First-principles data

Formula	Space group	Method	Hole mass (harmonic mean over directions) [m_e]
Cs2Ge2BrCl5	Cm, #8	TASK	1.076